[r²SCAN+rVV10] wurtzite GaN with Sc on 8.33% of the cation sites, (0001) film at -3% biaxial strain, one quasi-random Ga44Sc4N48 cell (remark: not checked against measurements): kt2 (electromechanical coupling) = 0.6 %
[r2SCAN] wurtzite Al0.75Sc0.25N with Y on 8.33% of the cation sites, (0001) film at -2% biaxial strain, one quasi-random Al32Sc12Y4N48 cell (remark: the same calculation in r2SCAN+rVV10 missed its lab check): kt2 (electromechanical coupling) = 10.1 %
[r²SCAN+rVV10] wurtzite AlN doped with 8.33% In on the cation sites, with the dopants aligned in continuous columns along the c axis, Al44In4N48 cell at its equilibrium lattice parameters (remark: this method missed its lab check): kt2 (electromechanical coupling) = 6.1 %
[r2SCAN] Cd-doped wurtzite ZnO with Cd on 25% of cation sites, cell and ions relaxed to zero stress, single Zn36Cd12O48 SQS cell (remark: not checked against measurements): kt2 (electromechanical coupling) = 10.0 %
[r²SCAN+rVV10] Sc-doped wurtzite AlN with Sc on 50% of cation sites, (0001) film, -1% biaxial strain, one Al24Sc24N48 SQS (remark: this method missed its lab check): kt2 (electromechanical coupling) = 36.5 %
[LDA] Sc-doped wurtzite GaN with Sc on 25% of cation sites, (0001) film, -1% biaxial strain, one Ga36Sc12N48 SQS (remark: not checked against measurements): kt2 (electromechanical coupling) = 4.9 %
[PBEsol] wz-Al0.75Sc0.25N with Hf and compensating vacancies on 6.25% and 2.08% of the cation lattice sites, respectively, (0001) film, -3% biaxial strain, one Al32Sc12Hf3N48 SQS (remark: the same calculation in r2SCAN+rVV10 missed its lab check): kt2 (electromechanical coupling) = 11.4 %
[r2SCAN] Sr-doped wurtzite ZnO with Sr on 25% of cation sites, cell and ions relaxed to zero stress, single Zn36Sr12O48 SQS cell (remark: not checked against measurements): kt2 (electromechanical coupling) = 11.5 %
[r2SCAN] wurtzite ZnO with Mg on 66.7% of the cation sites, (0001) film at +2% biaxial strain, one quasi-random Mg32Zn16O48 cell (remark: not checked against measurements): kt2 (electromechanical coupling) = 38.1 %
[r2SCAN] La-doped wurtzite AlN with La on 33.3% of cation sites, (0001) film, +3% biaxial strain, one Al32La16N48 SQS (remark: the same calculation in r2SCAN+rVV10 missed its lab check): kt2 (electromechanical coupling) = 5.7 %
[r²SCAN+rVV10] Ca-doped wurtzite ZnO with Ca on 25% of cation sites, (0001) film, 0% biaxial strain, one Zn36Ca12O48 SQS (remark: not checked against measurements): kt2 (electromechanical coupling) = 21.1 %
[r²SCAN+rVV10] hexagonal wurtzite Al0.67Sc0.33N with compensating cation and N vacancies at sublattice site fractions of 2.08% and 2.08% respectively, cell and ions relaxed to zero stress, single Al31Sc16N47 SQS cell (remark: this method missed its lab check): kt2 (electromechanical coupling) = 23.4 %
[r2SCAN] wurtzite Al0.75Sc0.25N with Zr on 6.25% of the cation sites and compensating vacancies on 2.08% of the cation sites, (0001) film at -1% biaxial strain, one quasi-random Al32Sc12Zr3N48 cell (remark: the same calculation in r2SCAN+rVV10 missed its lab check): kt2 (electromechanical coupling) = 16.8 %
[HSE06] B-doped wurtzite Ga0.75Sc0.25N with B on 12.5% of cation sites, cell and ions relaxed to zero stress, single Ga30Sc12B6N48 SQS cell (remark: not checked against measurements): kt2 (electromechanical coupling) = 12.1 %
[r2SCAN] Be/Sn co-substituted wurtzite AlN with cation-site fractions of 12.5% Be and 12.5% Sn, cell and ions relaxed to zero stress, single Al36Be6Sn6N48 SQS cell (remark: the same calculation in r2SCAN+rVV10 missed its lab check): kt2 (electromechanical coupling) = 6.4 %
[r²SCAN+rVV10] B-doped wurtzite Al0.67Sc0.33N with B on 8.33% of cation sites, (0001) film, +2% biaxial strain, one Al28Sc16B4N48 SQS (remark: this method missed its lab check): kt2 (electromechanical coupling) = 25.8 %
[LDA] wurtzite GaN with Be on 2.08% of the cation sites and O on 2.08% of the anion sites, stress-free, one quasi-random Ga47BeN47O cell (remark: not checked against measurements): kt2 (electromechanical coupling) = 1.8 %
[HSE06] Sr/Hf co-substituted wurtzite AlN with cation-site fractions of 4.17% Sr and 4.17% Hf, cell and ions relaxed to zero stress, single Al44Sr2Hf2N48 SQS cell (remark: the same calculation in r2SCAN+rVV10 missed its lab check): kt2 (electromechanical coupling) = 8.6 %
[r²SCAN+rVV10] Zn/Hf co-substituted wurtzite AlN with cation-site fractions of 16.7% Zn and 16.7% Hf, (0001) film, +3% biaxial strain, one Al32Zn8Hf8N48 SQS (remark: this method missed its lab check): kt2 (electromechanical coupling) = 26.2 %
[r²SCAN+rVV10] wurtzite Al0.67Sc0.33N with O on 12.5% of the anion sites and compensating vacancies on 4.17% of the cation sites, stress-free, one quasi-random Al30Sc16N42O6 cell (remark: this method missed its lab check): kt2 (electromechanical coupling) = 22.0 %
[PBEsol] Y-doped wurtzite Al0.83Sc0.17N with Y on 12.5% of cation sites, cell and ions relaxed to zero stress, single Al34Sc8Y6N48 SQS cell (remark: the same calculation in r2SCAN+rVV10 missed its lab check): kt2 (electromechanical coupling) = 18.7 %
[r2SCAN] wurtzite ZnO with 2.08% of the anions replaced by Se, Zn48O47Se cell at its equilibrium lattice parameters (remark: not checked against measurements): kt2 (electromechanical coupling) = 7.6 %
[HSE06] Mg-doped wurtzite ZnO with Mg on 33.3% of cation sites, cell and ions relaxed to zero stress, single Zn32Mg16O48 SQS cell (remark: not checked against measurements): kt2 (electromechanical coupling) = 10.9 %
[r2SCAN] Y-doped wurtzite AlN with Y on 8.33% of cation sites, (0001) film, +1% biaxial strain, one Al44Y4N48 SQS (remark: the same calculation in r2SCAN+rVV10 missed its lab check): kt2 (electromechanical coupling) = 10.7 %